Simulation summary

IrPtNi2GeSi3 (Pm), 1 + 1 superlattice by PET-OMat-S (machine-learned potential) -> formation energy -0.53 eV per atom
tetragonal Zr2CN (P4/nmm) by MACE-MPA-0 (machine-learned potential) -> formation energy -1.35 eV per atom
orthorhombic magnesium zinc cadmium telluride MgZnCd2Te4 (Pmm2), superlattice with 2/2 periodicity by PBEsol -> formation energy -0.49 eV per atom
tetragonal Sn4TeSSe2 (P4/mmm), superlattice with 3/3 periodicity by PBE -> formation energy -0.36 eV per atom
tetragonal Pb2Sn2Se2TeS (P4/mmm), superlattice with 2/2 periodicity by PET-OMat-S (machine-learned potential) -> formation energy -0.42 eV per atom
In2Ga2SbAs3 (R3m) by r2SCAN -> formation energy -0.30 eV per atom
trigonal Fe-Co-Pd compound FeCoPd (P3m1) by PBEsol -> formation energy 0.10 eV per atom
tetragonal Ba-Al compound BaAl4 (I4/mmm) by PBEsol -> formation energy -0.24 eV per atom [measured: formation enthalpy = -28 kcal/mol, or -0.243 eV/atom (298 K)]
monoclinic Hf2CN (C2/m) by r2SCAN -> formation energy -1.59 eV per atom
tetragonal Y-Pt-Au-Zn compound Y2PtAuZn2 (P4mm), superlattice with 1/1 periodicity by PW91 -> formation energy -0.68 eV per atom
rhombohedral Ag-Sn compound AgSn (R-3m) by PBE+D3(BJ) -> formation energy 0.01 eV per atom
orthorhombic titanium zirconium silicide TiZrSi (Cmcm) by PBEsol -> formation energy -0.72 eV per atom
trigonal InBPSb (P3m1) by PET-MAD-S 1.6 (machine-learned potential) -> formation energy 0.03 eV per atom
trigonal Mn2SbAs (P-3m1), superlattice with 4/4 periodicity by PBEsol -> formation energy -0.08 eV per atom
chalcopyrite AlAgSe2 by LDA (remark: doubtful: it includes the strain energy of another functional's geometry) -> formation energy -0.55 eV per atom
monoclinic hafnium zirconium nitride HfZrN2 (C2/m) by PBEsol -> formation energy -1.97 eV per atom